Calculated properties

a-InGaZnO₄ at a low density of 5.24 g/cm³, Zn atom (bonded to 4 O; 3.94 Å from the defect) at an O vacancy with one H 3.1 Å away (charge -1; as H on metal; the missing O was bonded to 1 In, 2 Ga and 1 Zn; the metals nearest to the vacant site are Zn at 1.6 Å, In at 2.0 Å, Ga at 2.3 Å, In at 3.2 Å and Ga at 3.4 Å); r2SCAN meta-GGA (remark: not checked against measurements; a learned potential made the glass; it may ionize in a larger cell; metals trap two of the electrons, and in HSE06 such forms are almost never as stable as charge +1; without the cell's charged background, about 0.2 eV higher per unit of positive charge; with the core hole its sign may differ); initial-state Zn 1s binding-energy shift (relative to its element's mean in the defect-free film): 0.02 eV; initial-state Zn 1s binding-energy shift (relative to the same atom without the defect): 0.19 eV
amorphous In-Ga-Zn-O (In:Ga:Zn = 1:1:2), Zn atom (bonded to 4 O; 3.13 Å from the defect) at interstitial H (charge +1; as a hydroxyl; nearest metals Ga at 2.5 Å, In at 2.6 Å, In at 2.7 Å, Ga at 2.9 Å and Zn at 3.0 Å); r2SCAN meta-GGA (remark: not checked against measurements; a learned potential made the glass; without the cell's charged background, about 0.2 eV higher per unit of positive charge; with the core hole its sign may differ); initial-state Zn 1s binding-energy shift (relative to its element's mean in the defect-free film): -0.21 eV; initial-state Zn 1s binding-energy shift (relative to the same atom without the defect): -0.05 eV